Computed values

RPBE//rev-vdW-DF2 run on Ru(C2H4)Cl(CO)3 adsorbed on Ru(0001) (remark: the same calculation in rev-vdW-DF2 missed its lab check; a ligand is bound by another atom than usual; some starts fell apart, so it may be short-lived) finished: formation energy relative to Ru(s), CH4(g), H2O(g), HCl(g) and H2(g) = 6.23 eV